Simulation summary

The F_O–Va_O pair in tetragonal hafnium silicate (HfSiO4) in I41/amd, no. 141 (charge 0, spin 1/2, about Cs symmetry, nucleus: O with 1 Si at 1.63 Å and 2 Hf at 2.13 to 2.24 Å, 2.97 Å from the atom with the most spin) was studied in HSE06 (remark: this charge is never the stable one), where its principal ¹⁷O hyperfine value (smallest in size) equals -5.62 MHz, its principal ¹⁷O hyperfine value (middle in size) equals -5.70 MHz, its principal ¹⁷O hyperfine value (largest in size) equals -9.40 MHz and its core-polarization part of the isotropic ¹⁷O hyperfine coupling equals 0.66 MHz. Within LAK on r2SCAN geometries, an O atom (bonded to 1 In and 2 Ga; 3.46 Å from the defect) at an O vacancy (charge +2; the missing O was bonded to 1 In and 2 Ga; nearest metals Ga at 1.9 Å, Ga at 2.1 Å, In at 2.4 Å, In at 3.4 Å and In at 3.6 Å) in amorphous indium-gallium oxide (1:1 In:Ga) (remark: such values missed their lab check; a learned potential made the glass) is found to have a quadrupole coupling C_Q of ¹⁷O of 4.18 MHz. Within r2SCAN+rVV10, the sulfur vacancy (V_S) close to the interface of single-layer MoS2 with h-BN (defect depth 1.5 Å from interface 1, host monolayer MoS2) (remark: one site in one model; shallow levels aren't counted; the defect moves or rebonds away from this site; includes a wider rearrangement of the stack; a broken-symmetry spin state) is found to have a stable charge with the Fermi level at the VBM of monolayer MoS2 of 0.00 e and a stable charge with the Fermi level at the CBM of monolayer MoS2 of -1 e. interstitial hydrogen close to the interface of SiO2 with the (001) face of silicon (model 2) (1.1 Å into the Si from interface 1, bonded to 2 Si at charge +1, bonded to 1 Si at charge -1) was studied in HISS (remark: one site in one model; includes a wider rearrangement of the stack; its depth differs with its charge; the same calculation in HSE06 missed its lab check), where its transition level above valence band of Si (+1/-1) equals 1.04 eV. Within HSE06, a Cu_Zn center in wurtzite zinc oxide in P63mc, no. 186 (μ_tot(q = +1) = 2 μB, μ_tot(q = 0) = 1 μB) is found to have a mass-weighted displacement ΔQ between the charge states (+1/0) of 1.80 amu^½ Å and a largest displacement of an atom between the charge states (+1/0) of 0.15 Å. Within r2SCAN+rVV10, molybdenum (211) surface, bare before adsorption, with 4.1 × 10¹⁴ Br atoms/cm² adsorbed (0.97 nm² surface cell) (remark: from a provisional projection; r2SCAN+rVV10's magnetism here may be an artefact) is found to have a mean Br-Mo ICOHP (added Br bonded to 2 Mo) of -2.58 eV and a mean Br-Mo bond order ICOBI (added Br bonded to 2 Mo) of 0.42. Within RPBE on rescaled r2SCAN geometries, interstitial Cl in TaSi2 in P6222 (most stable site, Cl taken from Cl2 gas) (remark: not checked against measurements) is found to have a solution energy (without zero-point energy) of 6.68 eV and a solution energy (with zero-point energy from r2SCAN) of 6.73 eV. A gain peak (mostly the scissor of BH2 bonded to two Ge) in the infrared difference spectrum (after less before, reacting groups only, field normal to the surface, 20 cm-1 line width) of the step BH3(g) → BH2* + H* (at the two atoms of one dimer (bare Ge and bare Ge)) on clean, 2×1-reconstructed (001) face of silicon (cell area 2.4 nm²) was studied in r2SCAN+rVV10 (remark: not checked against measurements; the product may have lower forms), where its infrared intensity gained (per cell, as that of one line of the same height) equals 9.8 km/mol. Ba-substituted perovskite SrTiO3 (4 Ba on Sr sites per 8 formula units) (one quasi-random cell, (110) film clamped to the lattice of SrRuO3, space group Ama2) was studied in r2SCAN+rVV10 (remark: not checked against measurements; functionals give different space groups; for one orientation of the dopants), where its calculated band gap equals 2.4 eV. the wet-etch step in which water cleaves the Sn-O bond of SnF3-OSi(OH)3 (cluster model of Sn silicate) (hydrolytic cleavage in neat water with 3 additional explicit waters) was studied in ωB97M-V/SMD//B3LYP-D4 (remark: this method missed its lab check; includes the metal's uptake of water; the metal may hold too few waters; forms with a further bridge, which can be much lower, were left out), where its Gibbs energy of the reactant complex relative to the separated reactants (25 °C) equals -130.6 kJ/mol, its Gibbs energy of the transition state relative to the separated reactants (Sn-O breaks, 25 °C) equals -69.3 kJ/mol and its Gibbs energy of the product complex relative to the separated reactants (25 °C) equals -111.4 kJ/mol. Within r²SCAN, an O atom (bonded to 2 Ga and 1 Zn; 3.94 Å from the defect) at interstitial H (charge -1; as H on metal; nearest metals Ga at 1.7 Å, Ga at 1.9 Å, Ga at 2.7 Å, Ga at 3.3 Å and Ga at 3.4 Å) in amorphous gallium-zinc oxide (5:1 Ga:Zn) (remark: not checked against measurements; a learned potential made the glass; usually not the lowest form at this charge; without the cell's charged background, about 0.2 eV higher per unit of positive charge; with the core hole its sign may differ) is found to have an initial-state O 1s binding-energy shift (relative to its element's mean in the defect-free film) of -0.42 eV and an initial-state O 1s binding-energy shift (relative to the same atom without the defect) of 0.01 eV. gaseous SnCl3(NMe2) (name: trichloro(dimethylamido)tin) was studied in G0W0@ωB97X-D3(BJ)//ωB97X-D3(BJ), where its binding energy of occupied level 1 (counted from the highest, with levels of like energy grouped) equals 9.4 eV. A surface Si atom (bonded to 3 N, and to N of the adsorbate; 0.2 Å below the adsorbate-free surface's top heavy atom; one of 3 alike) beside intact adsorbed Zr(NEtMe)4 on bare β-Si3N4(0001) (coverage 0.67 per nm²) was studied in r2SCAN ΔSCF on r2SCAN+rVV10 geometries (remark: its lab check passed, but had no case like this; the surface is metastable, as it has a lower form; partly dissociated, with a bond stretched by over 18%), where its core-level Si 2p3/2 binding energy (from the vacuum level of the adsorbate-free surface, calibrated to one measured line) equals 107.07 eV, its core-level Si 2p3/2 binding-energy shift (relative to the substrate's own line) equals 0.26 eV, its initial-state part of the Si 2p3/2 shift (relative to the substrate's own line) equals 0.34 eV and its final-state (screening) part of the Si 2p3/2 shift (relative to the substrate's own line) equals -0.08 eV. Within HISS + transition-state theory with a kT/h prefactor, ordinary Si–O bond in the vicinity of the interface of amorphous Al2O3 on amorphous SiO2 (0.4 Å into the amorphous Al2O3 from interface 1, total charge 0, reaction: Si-O + H2O → Si-OH + H-O) (remark: one path at one site in one model; the molecule starts bonded to another atom; not checked against measurements) is found to have a log10 of the zero-point-corrected forward rate per second (at 125 °C) of -21.0 and a log10 of the zero-point-corrected forward rate per second (at 400 °C) of -6.9. the gas-phase ion-pair formation e⁻ + MnCp(CO)2(CNMe) → Mn(CO)2(CNMe)⁺ + Cp⁻ + e⁻ (CNMe: methyl isocyanide) was studied in B2GP-PLYP-D3(BJ)//ωB97X-D3(BJ) (remark: not checked against measurements; the double hybrid and the other functionals disagree), where its thermochemical threshold energy at 0 K equals 9.84 eV. Within rev-vdW-DF2, the band of the skeletal bend at N bonded to two C and Si (the highest in wavenumber of 3 such; one mode per cell) at the reacting site before the step O-SiH2(NEt2)* + H2O → O-SiH2(OH)* + HNEt2 (earlier: SiH2(NEt2)2 binds at O-H and loses NEt2 as HNEt2) on amorphous InGaZnO4 with a surface OH density of 6.9 nm⁻² (cell area 1.2 nm²) (remark: such values missed their lab check in r2SCAN+rVV10; one small patch, and a learned potential made the glass) is found to have a harmonic wavenumber of 483 cm-1. Within r²SCAN, an O atom (bonded to 2 In and 1 Ga; 3.69 Å from the defect) at two interstitial H from a split H2 (charge 0; as one H on metal and a hydroxyl; the metals nearest to either H are Zn at 1.7 Å, Zn at 1.8 Å, Ga at 2.3 Å, Zn at 2.5 Å and In at 2.7 Å) in amorphous In-Ga-Zn oxide (In:Ga:Zn = 1:3:6) (remark: such values missed their lab check; a learned potential made the glass) is found to have a quadrupole coupling C_Q of ¹⁷O of 2.56 MHz and a field-gradient asymmetry η of 0.73. the ZrB2/o-Hf0.5Zr0.5O2/ZrB2 stack in short circuit ((001)-oriented Pca2_1 film, Zr-terminated (0001) electrodes) (8 cation planes thick, ordered alloy, AlB2-type ZrB2 strained to fit the film, abrupt single-domain model, polarization counted from cubic fluorite, polarized from bottom to top, with one O moved from the film's outermost layer into the electrode at the bottom interface, one per 79 Å², neutral cell) was studied in RPBE on r2SCAN+rVV10 geometries (remark: the same calculation in r2SCAN+rVV10 missed its lab check; the film became distorted at an interface), where its energy to move that O into the electrode equals 7.74 eV. a Si-site vacancy close to the SiO2/Si0.5Ge0.5(001) interface with relaxed Si0.5Ge0.5 (8.9 angstroms inside the Si0.5Ge0.5 from interface 2, at a site with 2 Ge and 2 Si bonds) was studied in HSE06 (remark: one site in one model; one charge is only metastable; a nearby site is lower; a lower state of another sort isn't counted; this method missed its lab check), where its transition level above valence band of Si0.5Ge0.5 (-2/-3) equals 1.04 eV, its transition level below conduction band of Si0.5Ge0.5 (-2/-3) equals -0.12 eV, its transition level above valence band of amorphous SiO2 (-2/-3) equals 5.29 eV, its transition level below conduction band of amorphous SiO2 (-2/-3) equals 2.18 eV, its transition level above valence band of Si0.5Ge0.5 (-3/-4) equals 1.30 eV and its transition level below conduction band of Si0.5Ge0.5 (-3/-4) equals -0.38 eV. A Bi_Se center in cubic MgZn7Se8 in F-43m, no. 216 (ordered alloy, 16e Wyckoff site, 4-fold Zn coordination, average bond length 2.47 Å) was studied in DD-RSH-CAM (remark: spin-orbit coupling matters here, and is left out; a charge may not be stable; this method missed its lab check), where its transition level above valence band (+3/+2) equals 0.21 eV and its transition level below conduction band (+3/+2) equals 2.99 eV. A Cl_O center in monoclinic zirconia (charge state -1, 3-fold coordinated O site, C1 symmetry) was studied in HSE06 at r2SCAN's lattice, where its mean distance from Cl to 2 Zr neighbours (for the defect's Cl) equals 2.439 Å. Within r²SCAN, Al substituting for Mo at the coincidence interface of tetragonal MoSi2(110) with β-Si3N4(0001) (most stable site, solute coverage 1 atom per 0.53 nm², 3:1 coincidence cell, 29.9° rotation, Si3N4 strained 3.1% and 2.8%) (remark: an idealized interface, with no sites tried inside the Si3N4) is found to have a shortest Al-Si distance from the solute of 2.60 Å, a shortest Al-Mo distance from the solute of 2.92 Å, a shortest Al-N distance from the solute of 3.38 Å, a Bader charge of the Al solute of 1.62 e and a Voronoi volume of the Al solute of 16.1 Å³. Within HISS, H_i near the interface of Al0.5Ga0.5N grown pseudomorphically on GaN(0001) (6.3 Å into the Al0.5Ga0.5N from interface 1, the Ga face, (0001), of GaN against Al0.5Ga0.5N, bonded to 1 Ga + 1 N at charge +1, bonded to 1 Al + 2 Ga at charge -1, Fermi level at the VBM of GaN, against H2 molecules) (remark: one site in one model; its depth differs with its charge; not checked against measurements) is found to have a formation energy (charge +1) of -1.27 eV and a formation energy (charge -1) of 5.47 eV. O2 on an unpassivated rutile GeO2(110) surface (adsorbed without dissociation, 0.93/nm²) was studied in ωB97M-V//r2SCAN+rVV10 (remark: not checked against measurements; depends on the slab's thickness), where its adsorption energy (negative if bound) equals -0.28 eV.